Calculated properties

Crystal & Space group & Case & Theory & Remark & Result \\
\hline
CdSnAsP & Cc & p-type transport & r²SCAN with spin–orbit coupling & The undoped crystal's own electrons and holes change the coefficient by 10 μV/K or more up to 10¹⁸ per cm³ at 600 K and up to 10¹⁹ at 900 K, and the second set's often at heavier doping and lower temperature too. Those values, of which some even have their sign reversed, hang on the gap, and on giving electrons and holes the same relaxation time. r2SCAN usually makes a gap too narrow. HSE06 gives these bands a gap of 0.74 eV & S (900 K, doping 1e+18 cm⁻³) -59 μV K⁻¹; S (900 K, doping 1e+19 cm⁻³) 387 μV K⁻¹; S (900 K, doping 1e+20 cm⁻³) 266 μV K⁻¹; S (900 K, doping 1e+21 cm⁻³) 117 μV K⁻¹ \\
TlPO$_4$ & Cmcm & n-type carriers & HSE06 with spin–orbit coupling & - & S (900 K, doping 1e+18 cm⁻³) -500 μV K⁻¹; S (900 K, doping 1e+19 cm⁻³) -304 μV K⁻¹; S (900 K, doping 1e+20 cm⁻³) -130 μV K⁻¹ \\
Ba$_3$PdAl$_{10}$O$_{20}$ & C2/m & p-type transport & r²SCAN with spin–orbit coupling & - & S (900 K, doping 1e+18 cm⁻³) 726 μV K⁻¹; S (900 K, doping 1e+19 cm⁻³) 528 μV K⁻¹; S (900 K, doping 1e+20 cm⁻³) 328 μV K⁻¹; S (900 K, doping 1e+21 cm⁻³) 114 μV K⁻¹ \\
Sr$_4$Al$_6$O$_{12}$Te sodalite & - & n-type carriers & r²SCAN with spin–orbit coupling & - & S (900 K, doping 1e+18 cm⁻³) -514 μV K⁻¹; S (900 K, doping 1e+19 cm⁻³) -318 μV K⁻¹; S (900 K, doping 1e+20 cm⁻³) -140 μV K⁻¹ \\
BaCu$_2$S$_2$ & Pnma & n-type carriers & HSE06 with spin–orbit coupling & - & S (900 K, doping 1e+18 cm⁻³) -658 μV K⁻¹; S (900 K, doping 1e+19 cm⁻³) -460 μV K⁻¹; S (900 K, doping 1e+20 cm⁻³) -264 μV K⁻¹; S (900 K, doping 1e+21 cm⁻³) -86 μV K⁻¹ \\
ordered GeTe$_{0.5}$S$_{0.5}$ & P2$_1$/m & p-type transport & r²SCAN with spin–orbit coupling & The undoped crystal's own electrons and holes change the coefficient by 10 μV/K or more up to 10¹⁸ per cm³ at 600 K and up to 10¹⁹ at 900 K, and the second set's often at heavier doping and lower temperature too. Those values hang on the gap, and on giving electrons and holes the same relaxation time. r2SCAN usually makes a gap too narrow. HSE06 gives these bands a gap of 0.83 eV & S (900 K, doping 1e+18 cm⁻³) 230 μV K⁻¹; S (900 K, doping 1e+19 cm⁻³) 439 μV K⁻¹; S (900 K, doping 1e+20 cm⁻³) 295 μV K⁻¹; S (900 K, doping 1e+21 cm⁻³) 121 μV K⁻¹ \\
BaAg2SnSe2S2 & C2 & holes & r²SCAN with spin–orbit coupling & The undoped crystal's own electrons and holes change the coefficient by 10 μV/K or more up to 10¹⁸ per cm³ at 900 K, and the second set's often at heavier doping and lower temperature too. Those values hang on the gap, and on giving electrons and holes the same relaxation time. r2SCAN usually makes a gap too narrow. HSE06 gives these bands a gap of 1.14 eV & S (900 K, doping 1e+18 cm⁻³) 256 μV K⁻¹; S (900 K, doping 1e+19 cm⁻³) 338 μV K⁻¹; S (900 K, doping 1e+20 cm⁻³) 162 μV K⁻¹ \\
SrTiSi2O7 & Cmcm & electrons & r²SCAN with spin–orbit coupling & - & S (900 K, doping 1e+18 cm⁻³) -806 μV K⁻¹; S (900 K, doping 1e+19 cm⁻³) -608 μV K⁻¹; S (900 K, doping 1e+20 cm⁻³) -409 μV K⁻¹; S (900 K, doping 1e+21 cm⁻³) -207 μV K⁻¹ \\